Computed values

Na$_{4}$Ag$_{2}$ICl$_{5}$ (C2/m, no. 12) by MACE-MPA-0 (machine-learned potential) → formation energy from the elements -1.37 eV/atom